Calculated properties

Q: What does BEEF-vdW give for KAgCl3 (space group C2/c) (remark: doubtful: it relaxed to a cell whose proportions differ from the given one's by over 8%)?
A: The calculated E_gap is 0.0 eV.